Simulation summary

Calculations on Bi vacancy in Bi2GeSe4 in R-3m (in the growth that favours it most) with r2SCAN+rVV10 with HSE06 band edges (remark: further charges may be stable) yield a defect formation energy at the valence band maximum (q = +3) of 1.43 eV, a defect formation energy at the valence band maximum (q = +2) of 1.67 eV, a defect formation energy at the valence band maximum (q = +1) of 1.64 eV and a defect formation energy at the valence band maximum (q = -3) of 1.77 eV.
With r2SCAN with HSE06 band edges, we obtain for Ba-site K in Ba3N2OZn in P4/mmm (site 1a at 0 0 0, in the growth that favours it most) a defect formation energy at the valence band maximum (q = 0) of 1.83 eV and a defect formation energy at the valence band maximum (q = -1) of 1.84 eV.